Calculated properties

Q: What does r2SCAN+D3(BJ) give for Ga2Na2SSe3 (C2, #5)?
A: The hole eff. mass (directional harmonic avg.) is 0.586 mₑ.

Q: What does r2SCAN+SOC give for PdTl2ClBr3 (Amm2, #38)?
A: The hole eff. mass (directional harmonic avg.) is 0.541 mₑ.

Q: What does AK13 give for LiKO (I4/mmm, #139) (remark: doubtful)?
A: The hole eff. mass (directional harmonic avg.) is 5.111 mₑ.

Q: What does DFT-LDA give for Mg3PbSeTe3 (Pmm2, #25)?
A: The hole eff. mass (directional harmonic avg.) is 0.712 mₑ.

Q: What does DFT-LDA give for SrCaS4 (P2/c)?
A: The hole eff. mass (directional harmonic avg.) is 0.547 mₑ.

Task: estimate the AM05 result for BaMg7O8 (P-6m2).
Answer: hole eff. mass (directional harmonic avg.) 1.276 mₑ

Q: What does GAM give for Ca2ZnO2ClBr (I4mm)?
A: The hole eff. mass (directional harmonic avg.) is 0.789 mₑ, the shear modulus (VRH average) is 20.80 GPa, the isotropic Young's modulus in the Voigt–Reuss–Hill (VRH) scheme is 52.01 GPa, the elastic constant C11 is 124.3 GPa and the elastic constant C12 is 68.78 GPa.

Q: What does TASK give for Ti2GeO6 (P-31m, #162)?
A: The hole eff. mass (directional harmonic avg.) is 1.050 mₑ.

Task: estimate the PBEsol+D3 result for NaC2Se2 (C2/m, #12).
Answer: hole eff. mass (directional harmonic avg.) 0.306 mₑ

Q: What does TASK give for CaCu2GeS4 (I222) (remark: doubtful)?
A: The hole eff. mass (directional harmonic avg.) is 0.979 mₑ.

Task: estimate the r2SCAN meta-GGA result for Ag3K3P2 (R-3m, #166).
Answer: hole eff. mass (directional harmonic avg.) 0.603 mₑ

Q: What does DFT (PBEsol) give for InNaS2 (P3m1, #156) (remark: doubtful)?
A: The hole eff. mass (directional harmonic avg.) is 0.697 mₑ.

Task: estimate the AM05 result for ScAuS2 (P3m1) (remark: doubtful).
Answer: hole eff. mass (directional harmonic avg.) 0.464 mₑ

Q: What does DFT-LDA give for SrBaCl4 (P4/nmm, #129) (superlattice with a 2 + 2 repeat) (remark: doubtful)?
A: The hole eff. mass (directional harmonic avg.) is 0.999 mₑ.

Task: estimate the DFT (PBEsol) result for Zn3CdMgO5 (Imm2, #44).
Answer: hole eff. mass (directional harmonic avg.) 0.497 mₑ

Q: What does vdW-DF2 give for LaAgOSe (P4/nmm)?
A: The hole eff. mass (directional harmonic avg.) is 0.519 mₑ, the shear modulus (VRH average) is 27.74 GPa, the isotropic Young's modulus in the Voigt–Reuss–Hill (VRH) scheme is 72.09 GPa, the elastic constant C11 is 117.9 GPa and the elastic constant C12 is 43.12 GPa.

Task: estimate the PBEsol+D3(BJ) result for Al2SiTe (I-42d, #122).
Answer: hole eff. mass (directional harmonic avg.) 0.241 mₑ

Task: estimate the DFT (PBEsol) result for PdYAs (F-43m, #216).
Answer: hole eff. mass (directional harmonic avg.) 0.103 mₑ, shear modulus (VRH average) 39.96 GPa, isotropic Young's modulus in the Voigt–Reuss–Hill (VRH) scheme 106.5 GPa, elastic constant C11 149.3 GPa and elastic constant C12 84.43 GPa

Task: estimate the r2SCAN meta-GGA result for Mg4SbAs7 (P1, #1) (remark: doubtful).
Answer: hole eff. mass (directional harmonic avg.) 0.599 mₑ

Q: What does rVV10 give for Sn3MgO4 (Amm2, #38)?
A: The hole eff. mass (directional harmonic avg.) is 0.977 mₑ, the shear modulus (VRH average) is 20.31 GPa, the isotropic Young's modulus in the Voigt–Reuss–Hill (VRH) scheme is 50.80 GPa and the isotropic Poisson ratio (VRH) is 0.250.

Q: What does WC give for BaSrSn2Te4 (P2/m)?
A: The hole eff. mass (directional harmonic avg.) is 0.263 mₑ.

Task: estimate the DFT (PBEsol) result for Al5P3Sb2 (R3m) (remark: doubtful: the gap is so narrow that the bands may be inverted).
Answer: hole eff. mass (directional harmonic avg.) 0.249 mₑ

Q: What does DFT (PBEsol) give for Cd5PbSe6 (R3, #146)?
A: The hole eff. mass (directional harmonic avg.) is 0.934 mₑ, the shear modulus (VRH average) is 9.07 GPa, the isotropic Young's modulus in the Voigt–Reuss–Hill (VRH) scheme is 25.41 GPa, the elastic constant C11 is 61.04 GPa and the elastic constant C12 is 43.11 GPa.

Q: What does DFT (PBEsol) give for PbLi2F6 (P-31m, #162) (remark: doubtful)?
A: The hole eff. mass (directional harmonic avg.) is 5.689 mₑ.